DFT results

compound  symmetry  case  method  remark  result
an isolated pair of neutral Y and Ir atoms  -  lowest electronic state found, spin-unrestricted  scalar-relativistic r2SCAN  -  total spin squared ⟨S²⟩ at an interatomic distance of 0.8 Å 0.27; total spin squared ⟨S²⟩ at an interatomic distance of 0.9 Å 0.00; total spin squared ⟨S²⟩ at an interatomic distance of 1 Å 0.00; total spin squared ⟨S²⟩ at an interatomic distance of 1.1 Å 0.00; total spin squared ⟨S²⟩ at an interatomic distance of 1.2 Å 0.00; total spin squared ⟨S²⟩ at an interatomic distance of 1.3 Å 0.00
CuAl2  I4/mcm  Hf on Cu's site, rich limits set by the pure elements or spontaneous vacancies, ignoring other compounds  DFT-r2SCAN  not checked against measurements  solution energy of Hf under Cu-rich conditions, relative to bulk Hf 2.02 eV; solution energy of Hf under Al-rich conditions, relative to bulk Hf 1.54 eV
aqueous Zr-O scission with the HF/H3O⁺ pair as the etchant (Zr(OH)2F-OZr(OH)3 cluster for ZrO2)  -  route starting with metal binding of the new group, in 1 M pre-associated etchant with 3 extra explicit solvent waters  LC-ωPBE-D3(BJ)/SMD//B3LYP-D4  this method missed its lab check; in ωB97M-V/SMD it lies below a neighboring minimum, so is no barrier from that side; includes the metal's uptake of water; the metal may hold too few waters; forms with a further bridge, which can be much lower, were left out  Gibbs free energy of TS3 (2 H transfers) relative to the separated reactants at 25 °C -127.5 kJ mol⁻¹
HCl* → Cl* + H* step on Si-terminated RhSi(011), a MnP-type structure indexed with b < a < c  -  -  rev-vdW-DF2  not checked against measurements  reaction energy with each species adsorbed separately -1.31 eV